DFT results

r2SCAN meta-GGA predicts that the point defect Ta_i in zincblende zinc sulfide (remark: the spin is unsure; a lower state may be missing) has a local magnetic moment on the Ta atom in charge state +4, within its PAW sphere of 0.55 μB, a local magnetic moment on the Ta atom in charge state +3, within its PAW sphere of 1.18 μB, a local magnetic moment on the Ta atom in charge state +2, within its PAW sphere of 1.66 μB and a local magnetic moment on the Ta atom in charge state +1, within its PAW sphere of 1.15 μB.